Compound; Symmetry; System; Theory; Remark; CBM effective mass [m0]
Br5 Fe1 Li2; Cm, no. 8; -; r2SCAN; doubtful; 6.17
C₄H₁₂CdI₂N₄S₄; Fdd2, no. 43; -; LDA; -; 2.61
C₁₀H₆Ga₂F₄N₄; C2/m, no. 12; +3% uniaxial strain along [001]; rVV10; -; 2.40
higher manganese silicide Mn₄Si₇; -; +1.6% uniaxial strain along [001]; PBEsol; doubtful: the result may have an error that comes from the set-up or the analysis; 2.80
Li1 Na1 S2 Zn1; P3m1, no. 156; +0.75% biaxial strain in the (0001) plane; PBEsol; -; 0.20
BeGa2Te4; I-4; +2% biaxial strain in the (001) plane, other dimensions held; GLLB-SC; doubtful; 0.46
C2 Cu1 K2 O6; Fdd2, no. 43; -; r2SCAN; doubtful; 8.07
C₄H₂N₄S₄; C2/c, no. 15; at 3 GPa; rVV10; doubtful: two programs disagree under rVV10; 2.16
InAl2P3; C2/m; -; LDA; doubtful; 0.23
M'-lutetium tantalate; P2/c, no. 13; -; SCAN; -; 1.97
C₄H₄I₂; P-1, no. 2; -; r²SCAN+D3(BJ); -; 1.54
Au2HgSiS3Se; Cm; -; r2SCAN; -; 0.40
C₂H₆Cd; P2₁/c, no. 14; -; r²SCAN+D3(BJ); -; 0.76
Ba2 Bi1 Li2 Sb1; P-6m2, no. 187; +3% shear strain between [0001] and [11-20]; LDA; doubtful; 0.30
C₆H₆N₂O₂Te; P-1, no. 2; -1% biaxial strain in the (001) plane; r²SCAN+D3(BJ); -; 2.26
ordered InSe₀.₅S₀.₅; -; two-dimensional crystal; LDA+SOC; -; 0.19
Ag1 S1 Sb1 Se1; R3m, no. 160; -; HSE06; -; 0.21
Mg2 Mn2 S3 Se1; Cm, no. 8; +3% uniaxial strain along [001]; PBEsol; -; 1.43
Cu2TiSe2Te; Imm2; -3% biaxial strain in the (001) plane; r2SCAN; -; 1.11
Mg1 S3 Te3 Zn5; P3m1, no. 156; +1.5% uniaxial strain along [11-20], other dimensions held; LDA; doubtful: the gap is so narrow that the bands may be inverted; 0.11
Ba2 Br1 Ga1 O3; P4/nmm, no. 129; at 9 GPa; r2SCAN; -; 0.41
Cs5CoSO2; P4/mmm; -; MS1; doubtful; 0.80
fergusonite yttrium niobate; -; +1.12% shear strain between [100] and [010]; HSE06; -; 1.28
La2 Na1 Te4 Tl1; P2/m, no. 10; -; mBJ; doubtful; 0.94